{"compound": "6-layer WS2 with the layer registry AbA/BcB/CaC/BcB/AbA/BcB", "system": "sites labeled bottom to top, uppercase for anions and lowercase for cations", "method": "optB86b-vdW", "remark": "not checked against measurements", "VB edge position relative to E_vac on the upper side [eV]": -5.299, "CBM vs. vacuum (top surface) [eV]": -4.225}
{"compound": "an antiparallel bilayer of MoGe2N4 in AbBcBbA BaAcAaB stacking", "system": "sites lettered from the bottom, anions in capitals", "method": "r2SCAN+rVV10", "remark": "not checked against measurements", "valence band maximum at the Γ point with respect to the top-surface vacuum level [eV]": -5.490, "contribution of layer 1 from the bottom to the valence band maximum [%]": 50, "contribution of layer 2 from the bottom to the valence band maximum [%]": 50, "CBM energy at the K point referenced to the top-surface vacuum level [eV]": -4.497, "projected weight of the lowest-energy conduction band state on layer 1 from the bottom [%]": 50, "projected weight of the lowest-energy conduction band state on layer 2 from the bottom [%]": 50}
{"compound": "two-layer MgBr2 slab with parallel orientation and AbC-AbC stacking order", "system": "sites labeled bottom to top, uppercase for anions and lowercase for cations", "method": "r2SCAN+rVV10", "remark": "not checked against measurements", "valence band maximum at the Γ point with respect to the top-surface vacuum level [eV]": -7.723, "contribution of layer 1 from the bottom to the valence band maximum [%]": 50, "contribution of layer 2 from the bottom to the valence band maximum [%]": 50, "conduction band edge at Γ with respect to the vacuum level above the slab [eV]": -2.203, "projected weight of the lowest-energy conduction band state on layer 1 from the bottom [%]": 50, "projected weight of the lowest-energy conduction band state on layer 2 from the bottom [%]": 50}
{"compound": "a parallel bilayer of MoSi2N4 in AbBcBbA BcCaCcB stacking", "system": "under a vertical pressure of 4 GPa, sites lettered from the bottom, anions in capitals", "method": "HSE06 on r2SCAN+rVV10 geometries", "remark": "not checked against measurements", "valence band maximum at the Γ point with respect to the top-surface vacuum level [eV]": -5.525, "contribution of layer 1 from the bottom to the valence band maximum [%]": 95, "contribution of layer 2 from the bottom to the valence band maximum [%]": 5, "CBM energy at the K point referenced to the top-surface vacuum level [eV]": -3.455, "projected weight of the lowest-energy conduction band state on layer 1 from the bottom [%]": 0.00, "projected weight of the lowest-energy conduction band state on layer 2 from the bottom [%]": 100}
{"compound": "α-In2Se3-type monolayer GaInTe3 (Te-Ga-Te-In-Te, bottom to top)", "system": "optimized from a polar initial structure, lower metal tetrahedrally and upper metal octahedrally coordinated", "method": "DFT (r2SCAN)", "remark": "not checked against measurements", "VB edge position relative to E_vac on the upper side [eV]": -5.629, "CBM vs. vacuum (top surface) [eV]": -5.165}
{"compound": "parallel bilayer of GaSe-type AlS in AbbA BccB stacking", "system": "sites labeled bottom to top, uppercase for anions and lowercase for cations", "method": "optB86b-vdW", "remark": "not checked against measurements", "VB edge position relative to E_vac on the upper side [eV]": -6.182, "CBM vs. vacuum (top surface) [eV]": -4.334}
{"compound": "parallel bilayer of Bi2Te3 in AbCaB CaBcA stacking", "system": "sites labeled bottom to top, uppercase for anions and lowercase for cations", "method": "optB86b-vdW", "remark": "not checked against measurements", "VB edge position relative to E_vac on the upper side [eV]": -5.158, "CBM vs. vacuum (top surface) [eV]": -4.550}
{"compound": "6-layer MoS2 stack with AbA CaC AbA BcB CaC AbA stacking", "system": "sites labeled bottom to top, uppercase for anions and lowercase for cations", "method": "rev-vdW-DF2", "remark": "not checked against measurements", "VB edge position relative to E_vac on the upper side [eV]": -5.621, "CBM vs. vacuum (top surface) [eV]": -4.772}
{"compound": "a parallel bilayer of WSi2N4 in AbBcBbA BcCaCcB stacking", "system": "at -4% biaxial strain, sites lettered from the bottom, anions in capitals", "method": "rev-vdW-DF2 with spin-orbit coupling", "remark": "not checked against measurements", "E_v(K) vs. top-surface vacuum level [eV]": -5.574, "contribution of layer 1 from the bottom to the valence band maximum [%]": 100, "contribution of layer 2 from the bottom to the valence band maximum [%]": 0.00, "E_CBM at M w.r.t. the vacuum above the top surface [eV]": -3.238, "projected weight of the lowest-energy conduction band state on layer 1 from the bottom [%]": 8, "projected weight of the lowest-energy conduction band state on layer 2 from the bottom [%]": 92}
{"compound": "bilayer of MoSiGeN4 (N-Ge-N-Mo-N-Si-N from the bottom) on MoSi2N4 in AbBcBbA BcCaCcB stacking", "system": "stacking written from the bottom layer up, anion sites capitalized, lattice mismatch fully accommodated by strain", "method": "rev-vdW-DF2", "remark": "not checked against measurements", "VB edge position relative to E_vac on the upper side [eV]": -4.794, "CBM vs. vacuum (top surface) [eV]": -3.942}
{"compound": "HfSSe (S-Hf-Se upward) on ZrS2, AbC BaC stacked heterobilayer", "system": "stacking written from the bottom layer up, anion sites capitalized, lattice mismatch fully accommodated by strain", "method": "rev-vdW-DF2 with spin-orbit coupling", "remark": "not checked against measurements", "valence band maximum at the Γ point with respect to the top-surface vacuum level [eV]": -5.755, "contribution of layer 1 from the bottom to the valence band maximum [%]": 0.00, "contribution of layer 2 from the bottom to the valence band maximum [%]": 100, "E_CBM at M w.r.t. the vacuum above the top surface [eV]": -5.495, "projected weight of the lowest-energy conduction band state on layer 1 from the bottom [%]": 98, "projected weight of the lowest-energy conduction band state on layer 2 from the bottom [%]": 2}
{"compound": "2-QL In2S3 film (α-In2Se3 prototype) with AbBcA–BaCcB stacking and an octahedral–octahedral interface", "system": "strain: -2% biaxial, stacking order: bottom → top, anions: uppercase", "method": "HSE06 on r2SCAN+rVV10 geometries", "remark": "not checked against measurements; a layer's own planes slip at some shifts, so it may keep its form only by symmetry", "top of the valence band at 0.17 of the distance from Γ to M referred to the vacuum level above [eV]": -5.869, "contribution of layer 1 from the bottom to the valence band maximum [%]": 48, "contribution of layer 2 from the bottom to the valence band maximum [%]": 52, "conduction band edge at Γ with respect to the vacuum level above the slab [eV]": -3.871, "projected weight of the lowest-energy conduction band state on layer 1 from the bottom [%]": 52, "projected weight of the lowest-energy conduction band state on layer 2 from the bottom [%]": 48}